{"compound": "tetragonal V₂Ir₃Al", "space_group": "P4/mmm, #123", "method": "SevenNet-0 (machine-learned potential)", "remark": "without LO-TO splitting", "highest phonon wavenumber at q = 0 (without LO–TO splitting) [1/cm]": 380}
{"compound": "rhombohedral Mn₂Fe₅Co", "space_group": "R3m, #160", "method": "MEAM (force field)", "remark": "without LO-TO splitting", "highest phonon wavenumber at q = 0 (without LO–TO splitting) [1/cm]": 270}
{"compound": "rhombohedral Ge₃C", "space_group": "R3̄m, #166", "method": "MACE-MPA-0 (machine-learned potential)", "remark": "without LO-TO splitting", "highest phonon wavenumber at q = 0 (without LO–TO splitting) [1/cm]": 505}
{"compound": "tetragonal Co₂CuAl₄", "space_group": "I4/mmm, #139", "method": "EAM (force field)", "remark": "without LO-TO splitting", "highest phonon wavenumber at q = 0 (without LO–TO splitting) [1/cm]": 292}